DFT results

Q: What does HSE06 give for Eu3O5Ti2 (Immm, #71)?
A: The calculated bandgap is 0.00 eV.

Task: estimate the HSE06 result for C12H10CuN2O6 (Cc).
Answer: calculated bandgap 2.63 eV

Q: What does HSE06 give for Na2Ba4Tc2O11 (Amm2)?
A: The calculated bandgap is 1.47 eV.

Q: What does HSE06 give for Ge3SSe2 (C2/m, #12)?
A: The calculated bandgap is 0.16 eV.

Q: What does HSE06 give for HgI6Np2 (P-31m, #162)?
A: The calculated bandgap is 2.46 eV.

Q: What does HSE06 give for ILaO5 (C2/c, #15)?
A: The calculated bandgap is 3.02 eV.

Q: What does r²SCAN give for Ag2Li3NpS6 (C2/m, #12)?
A: The calculated bandgap is 0.00 eV.

Task: estimate the HSE06 result for C10H17Br2N3 (P2_1, #4).
Answer: calculated bandgap 4.00 eV

Q: What does HSE06 give for Cs3BiPa2O9 (P-3m1)?
A: The calculated bandgap is 2.57 eV.

Task: estimate the r²SCAN result for AlAu4Ga2Sr (R-3m, #166).
Answer: calculated bandgap 0.00 eV

Task: estimate the HSE06 result for Br3RbSc (P6_3/mmc, #194).
Answer: calculated bandgap 1.25 eV

Task: estimate the HSE06 result for poitevinite (CuSO4·H2O).
Answer: calculated bandgap 4.24 eV

Task: estimate the HSE06 result for TlN2F (Cm).
Answer: calculated bandgap 4.03 eV

Task: estimate the r²SCAN result for AuCa4Sn3 (P4/mmm, #123).
Answer: calculated bandgap 0.00 eV

Q: What does r2SCAN+U+rVV10 give for Fe2CrCl8 (Cm)?
A: The calculated bandgap is 0.84 eV.

Task: estimate the r2SCAN+U result for O9V4 (Cmmm, #65).
Answer: calculated bandgap 0.60 eV

Q: What does HSE06 give for RaPb2Se3 (Immm)?
A: The calculated bandgap is 1.95 eV.

Q: What does r²SCAN give for CaEuRh2Sn4 (Amm2)?
A: The calculated bandgap is 0.00 eV.

Q: What does HSE06 give for Cl6MnPa (P-31m, #162)?
A: The calculated bandgap is 2.57 eV.

Task: estimate the HSE06 result for Rb2PtTeS (Imm2).
Answer: calculated bandgap 1.98 eV

Q: What does HSE06 give for Br6CsIn2Rb3 (C2/m, #12)?
A: The calculated bandgap is 3.82 eV.

Task: estimate the r²SCAN result for Ca3CuGa3Sn2 (P-62m, #189).
Answer: calculated bandgap 0.00 eV

Task: estimate the HSE06 result for CdClHS (Pmn2_1, #31).
Answer: calculated bandgap 2.91 eV

Task: estimate the HSE06 result for Ag3F7Fe (Cm, #8).
Answer: calculated bandgap 0.91 eV

Q: What does r²SCAN give for Ca5La (Amm2, #38)?
A: The calculated bandgap is 0.00 eV.

Q: What does HSE06 give for CsF9Pu3 (Amm2, #38)?
A: The calculated bandgap is 1.16 eV.

Q: What does HSE06 give for LiCaInN2 (P21/c)?
A: The calculated bandgap is 2.06 eV.

Q: What does HSE06 give for Cs2F6HoRb (P2_1/c, #14) (remark: 4f levels left out)?
A: The calculated bandgap is 8.52 eV.

Q: What does HSE06 give for NaSr2AcF8 (Pmmm)?
A: The calculated bandgap is 7.86 eV.

Q: What does GW (G₀W₀@r2SCAN) give for Pb2ZrTiO6 (Cm)?
A: The calculated bandgap is 4.36 eV.

Q: What does HSE06 give for C2H2N4O12 (P2_1/c, #14)?
A: The calculated bandgap is 5.89 eV.

Task: estimate the HSE06 result for NaInGa2I4 (P2/m).
Answer: calculated bandgap 1.53 eV